gas-phase dissociative electron attachment e⁻ + SeMe(iPr) → SeMe⁻ + iPr; ωB97M-V//ωB97X-D3(BJ) (remark: not checked against measurements); thermochemical threshold at 0 K 0.81 eV
the gas-phase dissociative electron attachment e⁻ + Ru(allyl)I(CO)3 → Ru(allyl)I(CO)2⁻ + CO; r²SCAN-D4//ωB97X-D3(BJ) (remark: not checked against measurements); thermochemical threshold at 0 K -0.61 eV
gas-phase dissociative ionization e⁻ + InH2Et → InHEt + H⁺ + 2 e⁻; ωB97M-V//ωB97X-D3(BJ) (remark: not checked against measurements); thermochemical threshold at 0 K 16.49 eV
dissociative attachment of a free electron to an isolated GeH molecule producing Ge and H⁻; ωB97M-V//ωB97X-D3(BJ) (remark: not checked against measurements; an atom's spin-orbit lowering may be too small); thermochemical threshold at 0 K 2.04 eV